When gaseous C2H5Br (name: bromoethane) is calculated with ωB97M-V//ωB97X-D3(BJ), the Br(4p) character of the attached electron's orbital after anion fragmentation is 98 % and the RMS radius of the excess-electron orbital in the fragmented anion is 1.4 Å.

When the Va_O–Va_La pair in hexagonal lanthanum(III) oxide (minimum-energy configuration at every charge state) is calculated with DD-r2SCAN (remark: not checked against measurements), the V_rel (q = -2, EF = VBM) is 7.3 Å³ and the trace of the relaxation volume tensor for q = -2, EF at the CBM is 6.3 Å³.

When self-trapped holes (a peroxide at charge +2) in amorphous In-Zn oxide (In:Zn = 1:3) (on atoms within a few Å of an O site at the top of the valence band, originally bonded to Zn at 1.93 Å, Zn at 1.96 Å, Zn at 1.97 Å, Zn at 2.01 Å) is calculated with HISS (remark: a learned potential made the glass; not checked against measurements, and a related check on crystals missed; one site in one model), the (0/+2) transition level below the conduction band is 1.89 eV and the (0/+2) transition level above the valence band is 0.97 eV.

We ran r2SCAN+rVV10 on the reaction Si-N + CH3OH → Si-OCH3 + H-N of one molecule with one Si-N bond in amorphous SiCN:H with a hydrogen content of 39 at.% (simulation cell Si36N22C28H54) (for a single typical 1.76 Å bond, target Si 4-fold coordinated by N, leaving N attached to 1 H and 2 Si at 112° and 113° to the bond) (remark: this method missed its lab check on reaction energies; the glass is a bond-switching model; other bonds change too) and found that its reaction energy relative to the gas-phase molecule and the pristine glass (negative = exothermic) is 1.01 eV.

When a substrate-free HfO2 film 5 cation layers thick, cut parallel to the (101) plane of the tetragonal P42/nmc crystal (reference cell for hkl: 3.6 × 3.6 × 5.2 Å, O → NH substitutions per face: 4 per 45 Å²) is calculated with PBEsol on r2SCAN+rVV10 geometries (remark: not checked against measurements; it may have no barrier to the lower form; only metastable), the γ_surf (mean of both faces, relative to the crystal and free NH3 and H2O at 0 K) is 2.73 J m⁻², the energy with respect to the bulk monoclinic (P21/c) phase and isolated NH3 and H2O molecules at 0 K is 895.5 meV per cation and the energy per O-to-NH exchange on the clean film by reaction with NH3 and loss of H2O (products minus reactants) is 1.036 eV.

We ran DLPNO-CCSD(T)/CBS//B3LYP-D4 plus ωB97M-V/SMD solvation on the neutral aqueous hydrolysis of Si(SiH3)2(OH)-H (a molecular model of silicon) at the Si–H bond (associative reaction in pure water with 3 more waters included explicitly) (remark: this method missed its lab check) and found that its largest free energy barrier at 25 °C measured from the reactants or any preceding minimum is 111.6 kJ mol⁻¹ and its log10 of the per-bond transition state theory rate in s⁻¹ at 25 °C in pure H2O is -6.8.

We ran r2SCAN on V_O near the interface of SiO2 and Si3N4, with SiO2 on top (2-coordinated site (all Si) in a-SiO2, 4.0 Å away from interface 1, EF at the top of the a-Si3N4 valence band, μ set by molecular O2) (remark: one site in one model; not checked against measurements) and found that its formation energy for a defect charge of 0 is 4.91 eV.

When an O atom (bonded to 1 In and 2 Ga at 1.88 to 2.16 Å) in non-crystalline In–Ga–Zn oxide with [In]:[Ga]:[Zn] = 2:2:1 (pristine, quenched model 8) is calculated with r2SCAN with semicore states (remark: such values missed their lab check; a learned potential made the glass), the C_Q (e²qQ/h) of ¹⁷O is 4.88 MHz.

We ran ωB97X-D3(BJ) on gaseous IrH(SiHCl2)(MeCp) and found that its electric dipole moment is 3.20 D.

We ran RPBE//rev-vdW-DF2 on NH2N* dissociation into NH2* and N* on the N/Ti-terminated TiN(100) surface (remark: not checked against measurements) and found that its reaction energy with each species adsorbed separately is -0.36 eV.

We ran PBEsol on a Sc_C center in carbon (C) [Fd-3m] (in the q = +1 charge state) (remark: rough, as its electronic state depends on the k-points; rough, as it relaxed to another structure than r2SCAN's; that move may be an artifact of one k-point; rough, as its distortion may be an artifact of one k-point) and found that its on-site IFC of Sc (softest axis) is 17.6 eV/Å², its intermediate principal value of the onsite force-constant tensor Φii of the scandium atom is 31.2 eV/Å² and its maximum principal value of the onsite force-constant tensor Φii of the scandium atom is 57.2 eV/Å².

We ran r2SCAN on Y on Si's site in 3C-SiC [F-43m] (remark: the spin is unsure; this charge state isn't settled) and found that its local magnetic moment on the Y atom in charge state +1, within its PAW sphere is 0.40 μ_B.

We ran r2SCAN+rVV10 on a short-circuited Cu(111)/wurtzite Al0.75Sc0.25N(0001)/Cu(111) capacitor (8 cation layers thick, ordered alloy with minority cations in zigzag chains, fcc Cu strained to match the film, abrupt interfaces, single domain) (remark: the same calculation in HSE06 missed its lab check) and found that its electron barrier height for polarization directed away from the interface is 2.12 eV, its n-type Schottky barrier with polarisation pointing towards the interface is 2.20 eV, its φBp at the interface where P points from the electrode into the film is 1.98 eV and its φBp at the interface where P points from the film into the electrode is 1.91 eV.

When the Fe–W pair (neutral atoms, isolated) (collision: head-on, energy: CM frame, electronic state: lowest found) is calculated with scalar-relativistic PBE0 (remark: not checked against measurements), the turning-point distance for a collision energy of 300 eV is 0.840 Å, the turning-point distance for a collision energy of 1000 eV is 0.638 Å and the turning-point distance for a collision energy of 3000 eV is 0.4626 Å.

We ran r2SCAN on a Zn atom (bonded to 4 O; to 5 O without the defect; 3.38 Å from the defect) at an O vacancy (charge 0; the missing O was bonded to 2 In and 1 Ga; nearest metals In at 2.2 Å, In at 2.3 Å, Ga at 2.9 Å, In at 3.0 Å and Zn at 3.4 Å) in amorphous In-Ga-Zn oxide (In:Ga:Zn = 2:3:1) (remark: such values missed their lab check; a learned potential made the glass; it may ionize in a larger cell) and found that its ⁶⁷Zn C_Q is -21.5 MHz and its electric field gradient asymmetry parameter is 0.57.

We ran r2SCAN on HfO2:(Gd,Nb) in the polar Pca2₁ phase, on 6.25% and 6.25% of cation sites respectively (cell relaxed to zero stress, single Hf28Gd2Nb2O64 SQS, all units switched together via the tetragonal structure) (remark: the same calculation in r2SCAN+rVV10 missed its lab check; probably an upper bound; real films switch at far lower fields) and found that its intrinsic coercive field for forward switching, from the steepest slope of the energy path is 13.2 MV/cm and its intrinsic Ec from the steepest slope of the path (backward) is 14.6 MV/cm.

We ran r2SCAN on substitutional As solute on the Ru site at a coherent (111) twin boundary in ruthenium metal (Ru) [Fm-3m] (remark: not checked against measurements; the reference site may not be converged) and found that its E_seg at the site nearest the fault plane, negative for binding is 0.214 eV and its segregation energy at the lowest-energy site near the fault (negative = bound) is -0.004 eV.

We ran rev-vdW-DF2 on the reaction CCHCHC(C)C* → CCHCHCC* + C* on Ir(211) (remark: this method missed its lab check) and found that its intrinsic activation energy of the surface step, from the adsorbed reactant is 1.57 eV.

We ran DD-PBE0 on HSE06 geometries on a Se_O center in IGZO (InGaZnO4) [P2/m] (Ga and Zn ordered in rows, charge +3, spin 1/2, on the O site with 1 Ga and 3 In at a mean 2.15 Å, about C1 symmetry, nucleus: Zn with 4 O at 1.94 to 2.15 Å, 2.92 Å from the atom with the most spin) (remark: this charge is never the stable one) and found that its quadrupole coupling constant of ⁶⁷Zn is 33.5 MHz and its net unpaired spin inside the atomic Voronoi polyhedron is 0.000 electrons.

We ran ωB97X-D3(BJ) on gaseous GeH3(NCO)⁻ (doublet, anion of: (isocyanato)germane) and found that its maximum Hirshfeld atomic spin population for H is 0.14 and its Hirshfeld spin population on the isocyanato ligand is 0.20.

When an O atom (bonded to 4 In; 2.96 Å from the defect) at interstitial H (charge +1; as a hydroxyl; nearest metals In at 2.6 Å, In at 2.7 Å, In at 2.7 Å, Ga at 2.9 Å and In at 3.0 Å) in non-crystalline In–Ga–Zn oxide with [In]:[Ga]:[Zn] = 10:1:1 is calculated with r2SCAN (remark: not checked against measurements; a learned potential made the glass; without the cell's charged background, about 0.2 eV higher per unit of positive charge; with the core hole its sign may differ), the O 1s binding energy shift in the initial-state approximation, relative to the O mean in the pristine film is 0.03 eV and the initial-state O 1s core-level binding energy shift relative to the same atom in the defect-free structure is 0.00 eV.

When the reaction Ti(C6H6)2(g) + 3 Al(CH3)3(g) + 9/2 H2(g) → Al3Ti(s) + 2 C6H6(g) + 9 CH4(g) is calculated with ωB97M(2) with measured sublimation enthalpies and rev-vdW-DF2's formation energy of the solid (remark: the same calculation in ωB97M-V missed its lab check), the 298 K reaction enthalpy is -6.80 eV.

We ran HSE06 on r2SCAN geometries on Zn-site Al at an IDB* on the (10-10) plane in zinc(II) oxide (ZnO) [P6_3mc] (in the q = +1 charge state) (remark: not checked against measurements) and found that its E_seg at the site nearest the fault plane, negative for binding is 0.031 eV and its segregation energy at the lowest-energy site near the fault (negative = bound) is -0.117 eV.

We ran ωB97M(2)//PBE0-D3(BJ) on the gas-phase reaction WO2Br → WO2 + Br (remark: not checked against measurements) and found that its enthalpy change for the reaction at 298 K is 406.5 kJ mol⁻¹.

We ran rev-vdW-DF2 on CH* on Al/Sc-terminated Al3Sc(111) (in-plane cell area 1.16 nm²) (remark: the surface itself rearranges; may be far too high, as forms that rebuild the surface were set aside) and found that its φ (coverage 8.6 nm⁻²) is 3.23 eV and its φ (coverage 9.5 nm⁻²) is 3.54 eV.

We ran ωB97M-V//ωB97X-D3(BJ) on gaseous Mg(OH)(OMe) (name: hydroxo(methoxo)magnesium) and found that its weight of Mg-centered 3s orbitals in the relaxed anion's excess-electron orbital is 55 %, its weight of O-centered 2p orbitals in the relaxed anion's excess-electron orbital is 6 %, its excess-electron orbital weight outside the occupied free-atom shells (relaxed anion) is 35 % and its r_rms (added-electron orbital, anion at its optimized geometry) is 2.8 Å.

When an Au_Si center in diamond cubic silicon [Fd-3m] (charge +1, spin 1, about Cs symmetry, nucleus: Si with 4 Si at 2.35 to 2.36 Å, 5.91 Å from the atom with the most spin, mean of 3 alike) is calculated with HSE06 (remark: the ground state is unsure; the isotropic part lacks core polarization), the ²⁹Si a_iso is -7.94 MHz and the anisotropic HF interaction constant b for ²⁹Si (defined by A∥ = a + 2b) is -2.31 MHz.

When an In atom (bonded to 5 O; to 6 O without the defect; 3.52 Å from the defect) at an O vacancy holding one H (charge +1; as H on metal; the missing O was bonded to 1 In and 2 Ga; nearest metals In at 1.9 Å, Ga at 2.4 Å, Ga at 2.7 Å, Zn at 3.2 Å and Zn at 3.3 Å) in non-crystalline In–Ga–Zn oxide with [In]:[Ga]:[Zn] = 2:1:1 is calculated with r2SCAN (remark: not checked against measurements; a learned potential made the glass; without the cell's charged background, about 0.2 eV higher per unit of positive charge; with the core hole its sign may differ), the In 1s binding energy shift in the initial-state approximation, relative to the In mean in the pristine film is 0.02 eV and the initial-state In 1s core-level binding energy shift relative to the same atom in the defect-free structure is 0.06 eV.

We ran DD-PBE0 on a-Ga-Zn-O (Ga:Zn = 1:5) containing an O_i defect (averaged across sites) (remark: a learned potential made the glass; not checked against measurements, and a related check on crystals missed) and found that its (−2/0) transition level below the conduction band is 1.59 eV and its (−2/0) transition level above the valence band is 2.01 eV.

When adsorbed atomic H on Co/Si-terminated, (100)-oriented CoSi predosed with O to a coverage of 7.7 × 10¹⁴ atoms/cm² (in-plane cell area 1.17 nm²) is calculated with rev-vdW-DF2 (remark: the surface itself rearranges; the layer rearranges into a lower form than its reference; an adsorbed state may be short-lived; the layer has a lower arrangement that the search missed), the shortest H-Co distance (adsorbate H, surface Co) is 1.58 Å and the shortest H-Si distance (adsorbate H, surface Si) is 1.79 Å.

We ran transition-state theory on r2SCAN+rVV10 on the reaction BuCCH → C6H9* + H* (by C-H scission; BuCCH = 1-hexyne) on amorphous Al2O3 with 7.2 OH/nm² (1.11 nm² slab cell, gas phase at 10 Pa) (remark: this method missed its lab check on sticking probabilities; a lower path may exist; includes a surface proton's move; one patch of a glass that a learned potential made; the slab has a lower form; with estimated vibrations) and found that its log10 of the prefactor of the reaction from the adsorbed state in s⁻¹ at 250 °C is 10.9 and its lg(k/s⁻¹) for the reaction starting from the adsorbed state, 250 °C is -0.4.

We ran scalar-relativistic PBE0 on the Lu–Pt pair (neutral atoms, isolated) (lowest-energy electronic solution found, classical scattering integral over the repulsive part of the pair potential, energy as ECM) (remark: not checked against measurements) and found that its cross section for momentum transfer at an energy of 100 eV is 5.13 Å², its cross section for momentum transfer at an energy of 300 eV is 3.50 Å², its cross section for momentum transfer at an energy of 1000 eV is 2.14 Å² and its cross section for momentum transfer at an energy of 3000 eV is 1.27 Å².